crystal  case  functional  remark  result
hexagonal ZnO (P63mc) in which Sb substitutes for 1.39% of the Zn (dopant concentration 5.9×10²⁰ cm⁻³)  periodic doping, neutral charge state, lattice vectors held at pristine r2SCAN values, 3m symmetry at the dopant, SOC off  TASK on r²SCAN geometries  the same calculation in HSE06 missed its lab check; another form is close in energy, and other methods may prefer it  computed doping-induced change in the separation of the host-like conduction and valence band edges 0.208 eV
cyclo-[C(C(C)(CH))CHCHC(CH$_{2}$)CHCH] on Ru(0001)  -  rev-vdW-DF2  this method missed its lab check  formation energy referenced to gas-phase CH$_{4}$ and H$_{2}$ 8.50 eV
amorphous In-Ga-Zn-O (In:Ga:Zn = 1:1:2)  O atom (bonded to 1 In, 1 Ga and 1 Zn at 1.82 to 2.08 Å), quenched sample no. 1, free of defects  LAK on r²SCAN geometries  such values missed their lab check; a learned potential made the glass  nuclear quadrupole coupling constant C_Q of ¹⁷O 4.55 MHz
2H-WS$_{2}$  C dopant on a W site ($\mathrm{C_{W}}$)  r²SCAN+rVV10 with HSE06 band edges  such peaks were too low in GaN  emission maximum assuming radiative electron capture by a center of charge 0 0.86 eV